Calculated properties

clean m-HfO₂(-111), O atom (bonded to H and C, and to Hf of the surface) of intact adsorbed HCOOH, coverage 0.76 per nm² by r2SCAN on r2SCAN+rVV10 geometries (remark: at best metastable, as a reacted form is lower) -> Bader charge of O (ground state) -1.16 e, Bader charge of O (with the core hole, counting its charge) -0.80 e, adsorbate's gain of Bader electrons with the core hole (which overstates the charge transfer) 0.27
α-cristobalite SiO2(101) with 4.9 single silanols per nm², surface O atom (bonded to Si, and to Mo of the adsorbate; 0.3 Å below the adsorbate-free surface's top heavy atom) beside the adsorbed product of the step O-H* + MoOCl4 → O-MoCl4(OH)*, coverage 0.61 per nm² by r2SCAN on r2SCAN+rVV10 geometries (remark: the product may have lower forms) -> Bader charge of O (ground state) -1.27 e, Bader charge of O (with the core hole, counting its charge) -0.82 e
hydroxylated α-Al₂O₃(0001) (15.3 bridging OH/nm²), surface O atom (bonded to H and 2 Al, and to Zr of the adsorbate; donating 2 H bonds to O; level with the adsorbate-free surface's top heavy atom; one of 3 alike) beside intact adsorbed ZrF4, coverage 0.73 per nm² by r2SCAN on r2SCAN+rVV10 geometries -> Bader charge of O (ground state) -1.49 e, Bader charge of O (with the core hole, counting its charge) -0.93 e, range of the initial-state O 1s shifts over the like atoms (highest less lowest) 0.23 eV
Si(100)-2×1 surface saturated with H–Si–Si–OH dimers, all oriented the same way within a row, surface O atom (bonded to H and Si, and to Mg of the adsorbate; donating an H bond to O; level with the adsorbate-free surface's top heavy atom) beside intact adsorbed MgCp2, coverage 0.85 per nm² by r2SCAN on r2SCAN+rVV10 geometries -> Bader charge of O (ground state) -1.51 e, Bader charge of O (with the core hole, counting its charge) -0.97 e
baddeleyite (O₂Zr), Ge(Zr)-Oᵢ, charge -2, on the O site with 3 Zr at 2.05 to 2.16 Å, atom: O with 3 Zr at 2.04 to 2.28 Å and 4 O at 2.42 to 2.61 Å, part of the defect by DFT-r2SCAN -> Bader charge of O (ground state) -1.27 e
amorphous InGaZnO₄ bearing 6.9 OH groups per square nanometer, O atom (in CO2; bonded to C, and to In of the surface) of reacted CO2 (turned into CHO3 (with OH from the slab, on In and Zn)), coverage 0.86 per nm² by r2SCAN on r2SCAN+rVV10 geometries (remark: one small patch, and a learned potential made the glass; the surface is metastable, as it has a lower form; other products may be lower) -> Bader charge of O (ground state) -1.26 e, Bader charge of O (with the core hole, counting its charge) -0.71 e, adsorbate's gain of Bader electrons with the core hole (which overstates the charge transfer) 0.36
m-HfO₂(010) with TiN(001) top and bottom electrodes and 3.7 additional O atoms per nm², O atom (bonded to 2 Hf at 1.98 to 2.00 Å and 1 La at 2.21 Å; bonded to the added La; 2.4 Å into the monoclinic HfO2(010) from the electrode's outer plane) at La on Ti's site (0.5 Å outside the electrode's outer plane) in a stack by DFT-r2SCAN (remark: one small model of the interface) -> Bader charge of O (ground state) -1.32 e, gain of electrons on the atom with a core hole (in the bands within about 1 eV of the Fermi level) 0.00